First-principles data

r2SCAN+rVV10//rev-vdW-DF2 run on dissociation of adsorbed AlH(Me-amd) into adsorbed AlH and adsorbed Me-amd on Al/Ni-terminated NiAl(110), Me-amd: N,N'-dimethylacetamidinate (remark: this method puts whole depositions too far uphill) finished: reaction energy at infinite separation of the adsorbed species = 0.82 eV